Simulation summary

1. thermal ALD of NiSi on Ni/Si-terminated NiSi(111) from Ni(dmap)2, then SiHCl3, then H2, doses: 10 Pa for 2 s then 100 Pa for 10 s then 100 Pa for 10 s, with 5 s purges, dmap: 1-dimethylamino-2-propoxide: a mean-field microkinetic model on optB88-vdW//rev-vdW-DF2 (worse than guessing on published processes) (remark: this model missed its lab check; the precursor already loosens a ligand as it lands; the model has no sink for the precursor's carbon, so any that stays limits growth; saturation is unsure, as dense layers rebuild the surface; no growth of NiSi, with solid C favoured; that may be false, as this functional puts deposition too far uphill) net areal density of Ni atoms added per cycle at 200 °C 0.013 atoms/nm², net areal density of Si atoms added per cycle at 200 °C 0.0062 atoms/nm²